DFT results

At the optPBE-vdW level, a (100) slab of tetragonal La$_2$ReO$_5$ (space group I4/m) (8.9 Å film) shows an EA of 2.37 eV.

At the LDA level, a (010) slab of monoclinic Pb$_3$S$_2$Se (space group C2/c) (12.7 Å film) shows an EA of 3.72 eV.